Simulation summary

crystal  space group  case  theory  remark  result
rhombohedral InNO3  R3m, #160  -  GGA-PBE  -  B0 16 GPa
PbBi2RuO6  Pmm2  at 4 GPa  r2SCAN meta-GGA  -  distance from ruthenium to the furthest atom in its first coordination sphere 2.040 angstrom; volumetric change -6.912 %
trigonal Ga3PNSb  P3m1, #156  -  GGA-PBE  without LO-TO splitting  highest phonon wavenumber at q = 0 (without LO–TO splitting) 534 1/cm
orthorhombic GaAl2N3  C222, #21  5 GPa  r2SCAN meta-GGA  -  mean atomic volume 10.5 Å^3/atom
CuAu-ordered Ga0.5Al0.5N  P-4m2, #115  -  DFT-LDA  -  direction-averaged hole mass mh (harmonic mean) 0.514 m₀
trigonal ordered InSe0.5S0.5  P-3m1, #164  -  GW (G0W0 from PBEsol)  -  calculated min. direct gap 1.154 eV
wurtzite CuCl  P63mc  +2% uniaxial strain along [1-100]  GGA-PBE  -  lowest optical phonon frequency at Γ (imaginary shown as negative) 34.19 1/cm
monoclinic FeZnO2  C2/m, #12  -  revPBE  not the ground state  maximum site-projected spin moment 3.598 μB
trigonal ZrSnS2Se2  P-3m1, #164  constrained to the ZrTiS2Se2 lattice  PBE+D3(BJ)  -  ⟨dNN⟩ 2.595 angstrom; ⟨d⟩ from the Sn site to its 6 NNs 2.543 angstrom
bilayer Ruddlesden-Popper Sr3Mo2O7  -  +2% biaxial strain parallel to (001), zero out-of-plane strain  GGA-PBE  doubtful  strain-induced change in total energy 10.45 meV per atom
cubic cobalt (Co)  Fm-3m, #225  uniaxial strain ∥ [110]: -0.5%  PET-OMat-S (machine-learned potential)  -  strain-induced change in total energy 0.221 meV per atom; σ (uniaxial, tension positive) -1.323 GPa
trigonal Hg4SSe2Te  P3m1, #156  -  GGA-PBEsol  -  lowest optical phonon frequency at Γ (imaginary shown as negative) 16.01 1/cm
monoclinic ordered Hf0.75Zr0.25S2  C2/m, #12  -  PET-OMat-S+D3(BJ) (machine-learned potential)  -  mean atomic volume 21.5 Å^3/atom
trigonal BaSrMg4P4  P-3m1, #164  -  GLLB-SC  -  CBM effective mass 0.55 m₀
Sc2BiO4I  P4/mmm  -  MACE-MPA-0 (machine-learned potential)  without LO-TO splitting  highest phonon wavenumber at q = 0 (without LO–TO splitting) 492 1/cm
tetragonal BaCaZr2O6  P4/mmm, #123  4 GPa  GGA-PBE  -  calculated bandgap 3.28 eV